Computed values

Ti<sub>4</sub>CO (space group No. 119), spin-orbit: if heavy by phonons alone in r2SCAN, at 300 K → phonon-limited electrical resistivity at 300 K 64.47 μΩ-cm, electron λ<sub>mfp</sub> (300 K, r2SCAN, any SOC correction applied) 3.3 nm
MnCo<sub>3</sub>Ge<sub>2</sub> (space group No. 164) by phonons alone in PBEsol, with the spins held in order, at 300 K → phonon-limited electrical resistivity at 300 K 19.55 μΩ-cm
Ta<sub>4</sub>MoC<sub>4</sub> (space group No. 156), spin-orbit: if heavy by the Boltzmann equation for a metal (on r2SCAN's electron-phonon coupling, with PBEsol's spin-orbit correction) → phonon-limited electrical resistivity at 300 K 39.63 μΩ-cm, lowest principal value of ρ<sub>e</sub>-ph at 300 K from r2SCAN with any correction for spin-orbit interaction 36.14 μΩ-cm, maximum-to-minimum directional resistivity ratio from r2SCAN with any spin-orbit coupling correction 1.15, electron λ<sub>mfp</sub> (300 K, r2SCAN, any SOC correction applied) 2.8 nm, electron transport relaxation time τ<sub>tr</sub> at 300 K (Drude model, r2SCAN, incl. any SOC correction) 4.6 fs, electrical resistivity of a square nanowire 8 nm wide at 300 K (r2SCAN, with any SOC correction) 47.9 μΩ-cm
ZrNb<sub>2</sub>C<sub>2</sub> (space group No. 166), spin-orbit: if heavy by phonons alone in r2SCAN, at 300 K → phonon-limited electrical resistivity at 300 K 18.14 μΩ-cm, electron λ<sub>mfp</sub> (300 K, r2SCAN, any SOC correction applied) 12.9 nm
Ta5W2 (space group I4/mmm), spin-orbit: if heavy by the Boltzmann equation for a metal (on r2SCAN's electron-phonon coupling, with PBEsol's spin-orbit correction) → phonon-limited electrical resistivity at 300 K 14.85 μΩ-cm, lowest principal value of ρ<sub>e</sub>-ph at 300 K from r2SCAN with any correction for spin-orbit interaction 13.16 μΩ-cm, maximum-to-minimum directional resistivity ratio from r2SCAN with any spin-orbit coupling correction 1.52, electron mean free path at 300 K 4.8 nm, electron transport relaxation time τ<sub>tr</sub> at 300 K (Drude model, r2SCAN, incl. any SOC correction) 6.9 fs, electrical resistivity of a square nanowire 8 nm wide at 300 K (r2SCAN, with any SOC correction) 20.1 μΩ-cm
ZrNi2Zn3 (space group Imm2), spin-orbit: if heavy by phonons alone in r2SCAN, at 300 K → phonon-limited electrical resistivity at 300 K 31.81 μΩ-cm, electron λ<sub>mfp</sub> (300 K, r2SCAN, any SOC correction applied) 11.2 nm
Fe<sub>6</sub>Ga<sub>2</sub>B (space group No. 189) by phonons alone in PBEsol, with the spins held in order, at 300 K → phonon-limited electrical resistivity at 300 K 20.71 μΩ-cm, electron mean free path due to electron-phonon scattering at 300 K 9.0 nm
SrLa<sub>4</sub>Te<sub>5</sub> (space group No. 87), spin-orbit: if heavy by the Boltzmann equation for a metal (on r2SCAN's electron-phonon coupling, with PBEsol's spin-orbit correction) → phonon-limited electrical resistivity at 300 K 35.21 μΩ-cm, lowest principal value of ρ<sub>e</sub>-ph at 300 K from r2SCAN with any correction for spin-orbit interaction 28.51 μΩ-cm, maximum-to-minimum directional resistivity ratio from r2SCAN with any spin-orbit coupling correction 1.40, electron λ<sub>mfp</sub> (300 K, r2SCAN, any SOC correction applied) 5.9 nm, electron transport relaxation time τ<sub>tr</sub> at 300 K (Drude model, r2SCAN, incl. any SOC correction) 9.1 fs, electrical resistivity of a square nanowire 8 nm wide at 300 K (r2SCAN, with any SOC correction) 40.2 μΩ-cm
tetragonal ErCu2Ga2 (space group No. 139), spin-orbit: if heavy by phonons alone in r2SCAN, at 300 K → phonon-limited electrical resistivity at 300 K 16.62 μΩ-cm, electron λ<sub>mfp</sub> (300 K, r2SCAN, any SOC correction applied) 6.5 nm